DFT results

compound	space group	functional	result
monoclinic Ba₂Ru₃O₈	C2/m	DFT (r2SCAN)	elastic constant C11 143 GPa; elastic constant C12 69.4 GPa; elastic constant C13 93.2 GPa; elastic constant C22 197 GPa; elastic constant C23 122 GPa; elastic constant C33 194 GPa
monoclinic Ca₂IrGa₂	C2/m	DFT (r2SCAN)	elastic constant C46 1.5 GPa
monoclinic LaMgInBi₃	P2₁/m	r2SCAN+rVV10	elastic constant C44 20.6 GPa; elastic constant C55 15.8 GPa; elastic constant C66 22.0 GPa; elastic constant C15 3.7 GPa; elastic constant C25 -5.4 GPa; elastic constant C35 0.5 GPa
Sr3Mg2In	P-3m1	DFT (r2SCAN)	elastic constant C11 50.8 GPa; elastic constant C12 14.1 GPa; elastic constant C13 7.1 GPa; elastic constant C33 58.1 GPa; elastic constant C44 13.1 GPa; elastic constant C14 -9.2 GPa